First-principles data

r2SCAN+rVV10 run on tBuOH adsorbed on hydroxylated monoclinic HfO2(-111), with 2.3 terminal OH and 2.3 bridging OH per nm², not dissociated, surface concentration 0.76E14 cm-2 finished: shortest bond from adsorbate O to surface Hf = 2.32 Å, shortest hydrogen bond (O-H···O, from the adsorbate's H to the acceptor) = 1.62 Å, largest change in O-H bond length on adsorption = 0.040 Å, largest change in C-O bond length on adsorption = 0.021 Å, largest change in C-C bond length on adsorption = -0.013 Å